Q: What does r2SCAN give for tetragonal CuGaSnS$_4$ in I$\bar{4}$?
A: The electron density-of-states effective mass is 0.24 m_e, the effective conduction band density of states (300 K) is 3e+18 cm^-3, the energy separation to the next conduction band is 1.32 eV, the hole eff. mass is 1.3 m_e, the effective hole mass for density of states calculations is 3.2 m_e and the effective density of states in the valence band at 300 K is 1.4e+20 cm^-3.

Task: estimate the r2SCAN+U result for Ba3Ta2VO9 in P-3m1.
Answer: electron density-of-states effective mass 2.1 m_e, effective conduction band density of states (300 K) 7.8e+19 cm^-3, separation between the lowest conduction band and the next one of the same spin 0.10 eV, hole eff. mass 2.7 m_e, effective hole mass for density of states calculations 5.8 m_e and effective density of states in the valence band at 300 K 3.5e+20 cm^-3

Task: estimate the r2SCAN result for monoclinic ordered Ga$_{0.125}$Al$_{0.875}$N in Cm.
Answer: electron density-of-states effective mass 0.30 m_e, effective conduction band density of states (300 K) 4.2e+18 cm^-3, energy separation to the next conduction band 1.01 eV, hole eff. mass 1.1 m_e, effective hole mass for density of states calculations 1.8 m_e and effective density of states in the valence band at 300 K 5.9e+19 cm^-3

Task: estimate the r2SCAN+rVV10 result for C11H12ClF3N2O2RuS in P-1.
Answer: electron density-of-states effective mass 6.3 m_e, effective conduction band density of states (300 K) 4e+20 cm^-3, energy separation to the next conduction band 0.12 eV, hole eff. mass 17 m_e, effective hole mass for density of states calculations 12 m_e and effective density of states in the valence band at 300 K 9.9e+20 cm^-3

Q: What does r2SCAN+rVV10 give for hexagonal W$_3$MoTe$_6$Se$_2$ in P$\bar{6}$m2?
A: The electron density-of-states effective mass is 0.94 m_e, the effective conduction band density of states (300 K) is 2.3e+19 cm^-3, the energy separation to the next conduction band is 0.73 eV, the hole eff. mass is 0.79 m_e, the effective hole mass for density of states calculations is 1.3 m_e and the effective density of states in the valence band at 300 K is 3.6e+19 cm^-3.

Task: estimate the r2SCAN result for Rb3ThF7 in Cm.
Answer: electron density-of-states effective mass 0.65 m_e, effective conduction band density of states (300 K) 1.3e+19 cm^-3, energy separation to the next conduction band 1.14 eV, effective hole mass for density of states calculations 38 m_e, effective density of states in the valence band at 300 K 6e+21 cm^-3 and energy separation ΔE to the next valence band 0.00 eV

Q: What does r2SCAN+U give for trigonal NaLiUCl$_6$ in P$\bar{3}$1c?
A: The electron density-of-states effective mass is 27 m_e, the effective conduction band density of states (300 K) is 3.4e+21 cm^-3, the separation between the lowest conduction band and the next one of the same spin is 0.00 eV, the separation between E$_c$↑ and E$_c$↓ is 0.90 eV, the hole eff. mass is 20 m_e and the effective hole mass for density of states calculations is 14 m_e.

Q: What does r2SCAN+rVV10 give for monoclinic C$_{14}$H$_6$Br$_2$S$_4$ in P2$_1$/c?
A: The electron density-of-states effective mass is 3.5 m_e, the effective conduction band density of states (300 K) is 1.7e+20 cm^-3, the energy separation to the next conduction band is 0.00 eV, the hole eff. mass is 6.2 m_e, the effective hole mass for density of states calculations is 6.5 m_e and the effective density of states in the valence band at 300 K is 4.2e+20 cm^-3.

Task: estimate the r2SCAN result for tetragonal K$_2$NaPdF$_6$ in I4/mmm.
Answer: electron density-of-states effective mass 2.7 m_e, effective conduction band density of states (300 K) 1.1e+20 cm^-3, separation between the lowest conduction band and the next one of the same spin 0.53 eV, hole eff. mass 13 m_e, effective hole mass for density of states calculations 13 m_e and effective density of states in the valence band at 300 K 1.1e+21 cm^-3

Task: estimate the r2SCAN+rVV10 result for CsAgCaBr4 in P21/m.
Answer: electron density-of-states effective mass 0.39 m_e, effective conduction band density of states (300 K) 6.1e+18 cm^-3, energy separation to the next conduction band 1.18 eV, hole eff. mass 1.9 m_e, effective hole mass for density of states calculations 5.1 m_e and effective density of states in the valence band at 300 K 2.9e+20 cm^-3

Q: What does r2SCAN give for monoclinic TlCrO$_4$F in C2/m?
A: The electron density-of-states effective mass is 3.2 m_e, the effective conduction band density of states (300 K) is 1.4e+20 cm^-3, the energy separation to the next conduction band is 0.89 eV, the hole eff. mass is 5.4 m_e, the effective hole mass for density of states calculations is 8.0 m_e and the effective density of states in the valence band at 300 K is 5.7e+20 cm^-3.

Q: What does r2SCAN+rVV10 give for hexagonal CrSeS in P6$_3$mc?
A: The electron density-of-states effective mass is 5.3 m_e, the effective conduction band density of states (300 K) is 3.1e+20 cm^-3, the separation between the lowest conduction band and the next one of the same spin is 0.00 eV, the hole eff. mass is 1.8 m_e, the effective hole mass for density of states calculations is 4.3 m_e and the effective density of states in the valence band at 300 K is 2.2e+20 cm^-3.